Computed values

Intact adsorbed ZrCl4 on SiO2 (amorphous, Si-CH3 coverage 4.1 nm⁻²) (coverage 0.69 × 10¹⁴ cm⁻²) was studied in r2SCAN on r2SCAN+rVV10 geometries (remark: one small patch, and a learned potential made the glass; at best metastable, as a reacted form is lower), where its shift of the vacuum level by the adsorbate (relative to the adsorbate-free surface) equals 1.06 eV.